DFT results

With r2SCAN, we obtain for Ti8Pd3Ag in P4/mmm a resistivity times mean free path along worst axis of 27.3 ×10⁻¹⁶ Ω m².

Calculations on BaCaCuGe3 in Fmmm with r2SCAN yield a unscreened plasma energy of free electrons of 1.79 eV, a least unscreened plasma energy over polarisations of 1.44 eV, a lowest plasmon of 12.10 eV, a sunlight absorbed by an opaque piece of 57 %, a daylight through a 10 nm film of 27 % and a width of hyperbolic range of 0.00 eV.

Calculations on Pt$_{4}$Ir in R-3m, no. 166 with r2SCAN yield a states at the Fermi level of 1.58 per eV per atom.

Calculations on Pt$_{4}$CoSc$_{5}$ in P4/mmm, no. 123 with r2SCAN yield a plasma frequency of 5.32 eV, a rms Fermi velocity of 6.00 ×10⁵ m/s, a resistivity times mean free path of 11.9 ×10⁻¹⁶ Ω m², a lowest plasma frequency of 1.99 eV, a highest plasma frequency of 6.36 eV and a resistivity times mean free path along best axis of 8.65 ×10⁻¹⁶ Ω m².

With r2SCAN, we obtain for V$_{2}$AlAcO$_{8}$ in P-3m1, no. 164 a nearest neighbours (V–O) of 1.67 Å, a nearest neighbours (Al–O) of 1.88 Å and a nearest neighbours (Ac–O) of 2.63 Å.

Calculations on Ga$_{4}$Au$_{3}$IrCa$_{2}$ in P-4m2, no. 115 with r2SCAN yield a shear modulus of 35.0 GPa, a Young's modulus of 94.0 GPa, a Poisson ratio of 0.34, a density of 9.81 g/cm³, a hydrostatic bulk modulus of 99.0 GPa and a universal anisotropy index of 0.48.

Calculations on Mg3MnO4 in Pmmm with r2SCAN+U shifted to the HSE06 gap yield an onset of direct absorption at 1 per μm of 4.88 eV, a calculated onset above band gap of 0.99 eV, an onset of direct absorption at 10 per μm of 5.63 eV, a direct absorption at 589 nm of 0.00 per μm and an efficiency of an ideal solar cell 0.5 μm thick by direct absorption of 0.0 %.

Calculations on Sn$_{5}$Au$_{3}$Ca$_{2}$ in Cmc2$_{1}$, no. 36 with r2SCAN yield a states at the Fermi level of 0.35 per eV per atom.

With r2SCAN+U shifted to the HSE06 gap, we obtain for PbMnO3 in C2/c a refractive index at 589 nm (at 27° from a) of 3.05, a refractive index at 589 nm (along b) of 3.11 and a refractive index at 589 nm (at 29° from c) of 3.37.

Calculations on Pt$_{6}$MgSc$_{5}$ in Immm, no. 71 with r2SCAN yield a states at Fermi level with spin-orbit coupling of 0.46 per eV per atom and a cohesive energy with spin-orbit coupling of 5.61 eV/atom.

With r2SCAN shifted to the HSE06 gap, we obtain for TaTlLi$_{2}$S$_{4}$ in I-42m, no. 121 a refractive index at long wavelengths of 2.39, an electronic permittivity of 5.72, a refractive index at 589 nm of 2.60, a birefringence at long wavelengths of 0.063, a birefringence at 589 nm of 0.129 and a Abbe number of 7.1.

Calculations on RhMn$_{4}$Zr$_{5}$ in P4/mmm, no. 123 with r2SCAN yield a volume of 18.7 Å³/atom.

With r2SCAN+rVV10, we obtain for Pb3O2(TeO3) in Cmc21 an energy of formation of -1.27 eV/atom.

With r2SCAN+U, we obtain for Cr$_{2}$Ti$_{3}$NbP$_{6}$O$_{24}$ in P1, no. 1 an energy above hull of 46 meV/atom and a density of 3.30 g/cm³.

Calculations on NbLiI$_{6}$ in C2/m, no. 12 with r2SCAN shifted to the HSE06 gap + SOC yield a refractive index at long wavelengths of 3.10, an electronic permittivity of 9.59, a refractive index at 589 nm of 2.72, a birefringence at long wavelengths of 0.279, a birefringence at 589 nm of 0.663 and an onset of direct absorption at 1 per μm of 0.86 eV.

With HSE06, we obtain for Sn$_{2}$NpF$_{8}$ in C2/m, no. 12 a calculated band gap of 3.31 eV.